| Formula | Symmetry | Functional | Result |
|---|---|---|---|
| SrCaSe2 | R-3m | r2SCAN+rVV10 | elastic constant (C11) 91.6 GPa; elastic constant (C12) 25.3 GPa; elastic constant (C13) 32.8 GPa; elastic constant (C33) 85.3 GPa; elastic constant (C44) 41.6 GPa; elastic constant (C14) 10.9 GPa |
| Ba2PuO2(PO4)2 | C2/m | r²SCAN | electron mass (along b) 2.7 m_e |
| ScMg3Zr2 | C2/m | r²SCAN | states at the Fermi level per eV per atom of its element (Sc 3d) 1.25; states at the Fermi level per eV per atom of its element (Zr 4d) 1.23 |
| Ag7NbS6 | P1 | r²SCAN | formation energy -0.34 eV per atom |
| C10H8O6Pb | C2/c | r2SCAN+rVV10 | bulk over shear modulus 1.93; longitudinal sound speed 3.73 km/s; transverse sound speed 2.07 km/s; mean sound speed 2.30 km/s; Debye temperature 323 K; minimum lattice thermal conductivity 0.97 W/(m K) |
| Cs3La2Br9 | R-3c | r2SCAN+rVV10 | energy above hull 44 meV/atom; cohesive energy 3.91 eV/atom; density 4.31 g/cm³ |
| Ba2TiSe2S2 | I4/mmm | r2SCAN+rVV10 | field gradient Vzz (Ba) 0.22 ×10²¹ V/m²; field gradient's asymmetry (Ba) 0.00; quadrupole coupling size (Ba) 1.28 MHz; highest NQR line (Ba) 0.642 MHz; field gradient Vzz (Ti) 0.63 ×10²¹ V/m²; field gradient's asymmetry (Ti) 0.00 |
| Ti5FeCo4 | P4/mmm | r²SCAN | colour CIELAB (L*) 76; colour CIELAB (a*) 2; colour CIELAB (b*) -3; colour CIELAB (C*) 3 |
| SrRhCuSb2 | P4/nmm | r²SCAN | absorption of a small sphere in water (400 to 700 nm) 22 μm²/μm³; absorption of a small sphere in water (700 to 1350 nm) 9.3 μm²/μm³ |
| La2IrGe3 | P6/mmm | r²SCAN | colour CIELAB (L*) 75; colour CIELAB (a*) 1; colour CIELAB (b*) 6; colour CIELAB (C*) 6 |
| CrCoP | Pnma | r²SCAN | electrons per atom (filled shells, Cr 3d) 5.1; band centre from the Fermi level (filled shells, Cr 3d) -2.41 eV; electrons per atom (filled shells, Co 3d) 7.9; band centre from the Fermi level (filled shells, Co 3d) -2.44 eV; electrons per atom (filled shells, P 3p) 3.8; band centre from the Fermi level (filled shells, P 3p) -5.61 eV |
| Zr2Ni9Ga | P4/mmm | r²SCAN | interband ε2 (3 eV) 20; interband ε2 (5 eV) 7.2 |
| GdTlPo2 | R-3m | r2SCAN+rVV10 | energy above hull 0.0 meV/atom; cohesive energy 3.85 eV/atom; density 8.83 g/cm³; formation energy with spin-orbit coupling -0.853 eV/atom |
| Cs3PaSn2S6 | C2/m | r2SCAN+rVV10 | hole mass (at 2° from a) 0.58 m_e; hole mass (along b) 0.65 m_e; hole mass (at 2° from the normal to the ab plane) 28 m_e |
| Bi6ZrO8(PO4)2 | C2 | r²SCAN | mean electron effective mass 0.57 electron masses |
| LaYSc | P3m1 | r²SCAN | electrons outside the atoms per formula unit 0.07 |